First-principles data

compound & space group & method & result & experiment \\
\hline
monoclinic BaPdIO$_6$ & C2 & r²SCAN & largest spin moment within a sphere 0.55 μB & - \\
tetragonal Mn$_2$Co$_2$Ir$_2$GaAl & P$\bar{4}$m2 & r²SCAN & largest spin moment within a sphere 3.61 μB & - \\
V6Ru5Rh & C2/m & r²SCAN & largest spin moment within a sphere 0.67 μB & - \\
Ba2InRuO6 & Fm-3m & r²SCAN & largest spin moment within a sphere 1.56 μB & - \\
tetragonal Ba$_3$Cu$_2$O$_6$ & I4/mmm & r²SCAN & largest spin moment within a sphere 0.67 μB & - \\
hexagonal UPdIn & P$\bar{6}$2m & r²SCAN & largest spin moment within a sphere 2.52 μB & ordered moment 1.5 μB (ZrNiAl type, single crystal, for U, square-up +-++- structure below 8.5 K, neutron diffraction) \\
monoclinic PbCuOsO$_5$ & C2/c & r2SCAN+U & largest spin moment within a sphere 0.27 μB; best other order less best altermagnet -12 meV per magnetic atom & - \\
tetragonal CaCrC & P4/nmm & r2SCAN+rVV10 & largest spin moment within a sphere 0.99 μB & - \\
monoclinic Ba$_4$LaRu$_3$O$_{12}$ & C2/m & r²SCAN & largest spin moment within a sphere 1.31 μB & - \\
tetragonal Ti$_4$PdBi$_2$ & I4/mcm & r²SCAN & largest spin moment within a sphere 0.94 μB; best other order less best altermagnet -20 meV per magnetic atom & - \\
tetragonal Sr$_2$CrWO$_6$ & I4/mmm & r2SCAN+U & largest spin moment within a sphere 2.32 μB & - \\
CrSbO5 & C2/c & r2SCAN+U & largest spin moment within a sphere 0.76 μB & - \\
Cs3IrCl7 & P4/mbm & r2SCAN+rVV10 & largest spin moment within a sphere 0.54 μB; best other order less best altermagnet -5.7 meV per magnetic atom & - \\
CrHfF6 & I4/mmm & r2SCAN+U & largest spin moment within a sphere 3.17 μB & - \\
monoclinic YSc$_2$ & C2/m & r²SCAN & largest spin moment within a sphere 0.29 μB & - \\
FeSbO2F2 & C2/c & r2SCAN+U & largest spin moment within a sphere 4.03 μB; best other order less best altermagnet -4.7 meV per magnetic atom & - \\
ZrTi₂AuN & P4/mmm & r²SCAN & largest spin moment within a sphere 0.38 μB; best other order less best altermagnet -39 meV per magnetic atom & - \\
hexagonal Mn$_2$BiTe & P$\bar{6}$m2 & r²SCAN & largest spin moment within a sphere 4.27 μB; best other order less best altermagnet -119 meV per magnetic atom & - \\
NiVAsO6 & P-31c & r2SCAN+U & largest spin moment within a sphere 1.74 μB; mean spin splitting in the top 1 eV of filled states 0.025 eV; mean spin splitting in the bottom 1 eV of empty states 0.011 eV; best other order less best altermagnet 0.1 meV per magnetic atom & - \\
monoclinic Gd$_4$BCl$_5$ & C2/m & r2SCAN+rVV10 & largest spin moment within a sphere 7.08 μB & - \\
NaBa2PuO6 & Fm-3m & r2SCAN+U & largest spin moment within a sphere 1.22 μB & - \\
triclinic Na$_4$VO$_4$ & P$\bar{1}$ & r2SCAN+U & largest spin moment within a sphere 0.71 μB & - \\
orthorhombic MnIr$_3$Zn$_2$ & Cmmm & r²SCAN & largest spin moment within a sphere 3.34 μB & - \\
YBCO-124 (Ba2YCu4O8) & - & r²SCAN & largest spin moment within a sphere 0.48 μB & - \\